crystal, symmetry, theory, result
La5Sb2, No. 15, r2SCAN+rVV10, "electrons per atom (filled shells, La 5d) 2.2; band centre from the Fermi level (filled shells, La 5d) -1.37 eV; electrons per atom (filled shells, La 4f) 0.1; band centre from the Fermi level (filled shells, La 4f) -1.26 eV; electrons per atom (filled shells, Sb 5s) 1.4; band centre from the Fermi level (filled shells, Sb 5s) -9.35 eV"
TaTlRb2O4, No. 82, r2SCAN meta-GGA, "electrons per atom (filled shells, Rb 4p) 6.0; band centre from the valence band top (filled shells, Rb 4p) -9.99 eV; electrons per atom (filled shells, Tl 6s) 1.8; band centre from the valence band top (filled shells, Tl 6s) -3.34 eV; electrons per atom (filled shells, Tl 6p) 0.6; band centre from the valence band top (filled shells, Tl 6p) -2.48 eV"
Rh4Hf3As4, No. 6, r2SCAN meta-GGA, "electrons per atom (filled shells, Hf 5d) 3.0; band centre from the Fermi level (filled shells, Hf 5d) -3.02 eV; electrons per atom (filled shells, Rh 4d) 8.3; band centre from the Fermi level (filled shells, Rh 4d) -3.03 eV; electrons per atom (filled shells, As 4s) 1.5; band centre from the Fermi level (filled shells, As 4s) -12.25 eV"
BaRhN, P42/mmc, r2SCAN meta-GGA, "electrons per atom (filled shells, Ba 5p) 6.0; band centre from the Fermi level (filled shells, Ba 5p) -12.88 eV; electrons per atom (filled shells, Rh 4d) 8.0; band centre from the Fermi level (filled shells, Rh 4d) -2.18 eV; electrons per atom (filled shells, N 2p) 4.1; band centre from the Fermi level (filled shells, N 2p) -3.77 eV"
Laves phase Fe3U2Ge, -, r2SCAN meta-GGA, "electrons per atom (filled shells, Ge 4s) 1.2; band centre from the Fermi level (filled shells, Ge 4s) -9.43 eV; electrons per atom (filled shells, Ge 4p) 2.9; band centre from the Fermi level (filled shells, Ge 4p) -3.51 eV"
Hg2TlRbBr8, No. 2, r2SCAN+rVV10, "electrons per atom (filled shells, Rb 4p) 6.0; band centre from the valence band top (filled shells, Rb 4p) -9.31 eV; electrons per atom (filled shells, Tl 6s) 1.2; band centre from the valence band top (filled shells, Tl 6s) -5.71 eV; electrons per atom (filled shells, Tl 6p) 1.4; electrons per atom (filled shells, Hg 5d) 10"
Li2Cu2O9S2, No. 84, r2SCAN+U, "electrons per atom (filled shells, Cu 3d) 9.2; band centre from the valence band top (filled shells, Cu 3d) -3.12 eV; electrons per atom (filled shells, S 3p) 1.2; band centre from the valence band top (filled shells, S 3p) -6.69 eV; electrons per atom (filled shells, O 2p) 5.0; band centre from the valence band top (filled shells, O 2p) -3.36 eV"
CsNiF3, R-3m, r2SCAN+U, "electrons per atom (filled shells, Cs 5p) 6.0; band centre from the valence band top (filled shells, Cs 5p) -5.16 eV; electrons per atom (filled shells, Ni 3d) 8.2; band centre from the valence band top (filled shells, Ni 3d) -1.70 eV; electrons per atom (filled shells, F 2p) 5.8; band centre from the valence band top (filled shells, F 2p) -2.38 eV"
ordered Ni3Ga0.5Al1.5, No. 11, r2SCAN meta-GGA, "electrons per atom (filled shells, Ni 3d) 8.9; band centre from the Fermi level (filled shells, Ni 3d) -2.12 eV; electrons per atom (filled shells, Ga 4s) 1.2; band centre from the Fermi level (filled shells, Ga 4s) -7.74 eV; electrons per atom (filled shells, Ga 4p) 2.5; band centre from the Fermi level (filled shells, Ga 4p) -4.43 eV"
AlCuNiY, No. 160, r2SCAN meta-GGA, "electrons per atom (filled shells, Al 3p) 2.6; band centre from the Fermi level (filled shells, Al 3p) -2.89 eV"
potassium cyanide, No. 160, r2SCAN meta-GGA, "electrons per atom (filled shells, K 3p) 6.0; band centre from the valence band top (filled shells, K 3p) -11.54 eV; electrons per atom (filled shells, C 2p) 2.5; band centre from the valence band top (filled shells, C 2p) -1.50 eV; electrons per atom (filled shells, N 2p) 3.7; band centre from the valence band top (filled shells, N 2p) -2.17 eV"
Bi7In12Mg, No. 148, r2SCAN+rVV10, "electrons per atom (filled shells, In 5s) 1.4; band centre from the Fermi level (filled shells, In 5s) -4.65 eV; electrons per atom (filled shells, In 5p) 1.7; electrons per atom (filled shells, Bi 6s) 1.8; band centre from the Fermi level (filled shells, Bi 6s) -10.71 eV; electrons per atom (filled shells, Bi 6p) 3.3"
Ga3Li4Si3O12Br, No. 218, r2SCAN meta-GGA, "electrons per atom (filled shells, Ga 4s) 0.5; band centre from the valence band top (filled shells, Ga 4s) -6.18 eV; electrons per atom (filled shells, Ga 4p) 0.8; band centre from the valence band top (filled shells, Ga 4p) -3.79 eV; electrons per atom (filled shells, Si 3p) 0.9; band centre from the valence band top (filled shells, Si 3p) -4.00 eV"
CdTl4I6, No. 128, r2SCAN+rVV10, "electrons per atom (filled shells, Tl 6s) 1.9; band centre from the valence band top (filled shells, Tl 6s) -4.10 eV; electrons per atom (filled shells, Tl 6p) 1.0; electrons per atom (filled shells, Cd 4d) 10; band centre from the valence band top (filled shells, Cd 4d) -8.00 eV; electrons per atom (filled shells, I 5p) 5.3"
olivine ZnEr2S4, -, r2SCAN meta-GGA, "electrons per atom (filled shells, Er 5d) 1.7; electrons per atom (filled shells, Zn 3d) 10; band centre from the valence band top (filled shells, Zn 3d) -5.96 eV; electrons per atom (filled shells, S 3p) 4.9; band centre from the valence band top (filled shells, S 3p) -1.89 eV"
Mn2Au3Al, Cmmm, r2SCAN meta-GGA, "electrons per atom (filled shells, Mn 3d) 5.5; band centre from the Fermi level (filled shells, Mn 3d) -3.59 eV; electrons per atom (filled shells, Au 5d) 9.7; band centre from the Fermi level (filled shells, Au 5d) -5.49 eV; electrons per atom (filled shells, Al 3p) 2.6; band centre from the Fermi level (filled shells, Al 3p) -4.61 eV"
PdNi3Ca3O8, No. 166, r2SCAN+U, "electrons per atom (filled shells, Ni 3d) 8.2; band centre from the valence band top (filled shells, Ni 3d) -2.68 eV; electrons per atom (filled shells, Pd 4d) 7.9; band centre from the valence band top (filled shells, Pd 4d) -3.80 eV; electrons per atom (filled shells, O 2p) 5.2; band centre from the valence band top (filled shells, O 2p) -2.61 eV"
VFe4Co, P4/mmm, r2SCAN meta-GGA, "electrons per atom (filled shells, V 3d) 3.9; band centre from the Fermi level (filled shells, V 3d) -2.44 eV; electrons per atom (filled shells, Fe 3d) 6.7; band centre from the Fermi level (filled shells, Fe 3d) -2.84 eV; electrons per atom (filled shells, Co 3d) 7.8; band centre from the Fermi level (filled shells, Co 3d) -2.76 eV"
RuRb2Br4F2, No. 12, r2SCAN+rVV10, "electrons per atom (filled shells, F 2p) 5.5; band centre from the valence band top (filled shells, F 2p) -4.68 eV"
SnGa3Pt4Y2, No. 115, r2SCAN meta-GGA, "electrons per atom (filled shells, Ga 4p) 2.3; band centre from the Fermi level (filled shells, Ga 4p) -3.63 eV; electrons per atom (filled shells, Sn 5s) 1.2; band centre from the Fermi level (filled shells, Sn 5s) -8.25 eV; electrons per atom (filled shells, Sn 5p) 2.7; band centre from the Fermi level (filled shells, Sn 5p) -3.95 eV"
U2NpZrN4, P2/m, r2SCAN meta-GGA, "electrons per atom (filled shells, U 6d) 2.0; band centre from the Fermi level (filled shells, U 6d) -3.32 eV; electrons per atom (filled shells, U 5f) 2.8; band centre from the Fermi level (filled shells, U 5f) -1.00 eV; electrons per atom (filled shells, Np 6d) 1.9; band centre from the Fermi level (filled shells, Np 6d) -3.25 eV"
Ba4O3F, No. 221, r2SCAN meta-GGA, "electrons per atom (filled shells, Ba 5p) 5.8; band centre from the Fermi level (filled shells, Ba 5p) -14.26 eV; electrons per atom (filled shells, O 2p) 5.3; band centre from the Fermi level (filled shells, O 2p) -3.86 eV; electrons per atom (filled shells, F 2p) 5.6; band centre from the Fermi level (filled shells, F 2p) -8.42 eV"
CaHgPb, P63/mmc, r2SCAN meta-GGA, "electrons per atom (filled shells, Hg 5d) 9.9; band centre from the Fermi level (filled shells, Hg 5d) -7.94 eV; electrons per atom (filled shells, Pb 6s) 1.8; band centre from the Fermi level (filled shells, Pb 6s) -9.04 eV; electrons per atom (filled shells, Pb 6p) 3.9; band centre from the Fermi level (filled shells, Pb 6p) -2.31 eV"
tantalum hemicarbide, No. 62, r2SCAN meta-GGA, "electrons per atom (filled shells, Ta 5d) 3.8; band centre from the Fermi level (filled shells, Ta 5d) -2.96 eV; electrons per atom (filled shells, C 2p) 3.3; band centre from the Fermi level (filled shells, C 2p) -4.72 eV"
Ta3BC2, No. 139, r2SCAN meta-GGA, "electrons per atom (filled shells, Ta 5d) 3.7; band centre from the Fermi level (filled shells, Ta 5d) -4.64 eV; electrons per atom (filled shells, B 2p) 2.6; band centre from the Fermi level (filled shells, B 2p) -3.73 eV; electrons per atom (filled shells, C 2p) 3.4; band centre from the Fermi level (filled shells, C 2p) -4.81 eV"
Ga2CuPd3, No. 72, r2SCAN meta-GGA, "electrons per atom (filled shells, Ga 4p) 2.1; band centre from the Fermi level (filled shells, Ga 4p) -3.59 eV"
ThGdKTe6, No. 38, r2SCAN+rVV10, "electrons per atom (filled shells, K 3p) 6.0; band centre from the valence band top (filled shells, K 3p) -14.27 eV; electrons per atom (filled shells, Gd 5d) 2.0; electrons per atom (filled shells, Gd 4f) 7.1; band centre from the valence band top (filled shells, Gd 4f) -5.03 eV; electrons per atom (filled shells, Th 6d) 2.5"
C11H17NO5, No. 4, r2SCAN+rVV10, "electrons per atom (filled shells, C 2p) 2.7; band centre from the valence band top (filled shells, C 2p) -4.83 eV; electrons per atom (filled shells, H 1s) 0.7; band centre from the valence band top (filled shells, H 1s) -5.00 eV; electrons per atom (filled shells, O 2p) 4.5; band centre from the valence band top (filled shells, O 2p) -3.41 eV"
ZnFeO4B, No. 26, r2SCAN+U, "electrons per atom (filled shells, O 2p) 5.1; band centre from the valence band top (filled shells, O 2p) -3.49 eV"
In8PdSr2, No. 123, r2SCAN meta-GGA, "electrons per atom (filled shells, Pd 4d) 9.3; band centre from the Fermi level (filled shells, Pd 4d) -3.47 eV; electrons per atom (filled shells, In 5s) 1.3; band centre from the Fermi level (filled shells, In 5s) -5.18 eV; electrons per atom (filled shells, In 5p) 2.0; band centre from the Fermi level (filled shells, In 5p) -2.65 eV"
C13H10N4O, No. 2, r2SCAN+rVV10, "electrons per atom (filled shells, N 2p) 3.5; band centre from the valence band top (filled shells, N 2p) -4.14 eV"
PtIr4Sc5, No. 123, r2SCAN meta-GGA, "electrons per atom (filled shells, Sc 3d) 1.9; band centre from the Fermi level (filled shells, Sc 3d) -3.01 eV; electrons per atom (filled shells, Ir 5d) 8.1; band centre from the Fermi level (filled shells, Ir 5d) -3.03 eV; electrons per atom (filled shells, Pt 5d) 9.1; band centre from the Fermi level (filled shells, Pt 5d) -3.88 eV"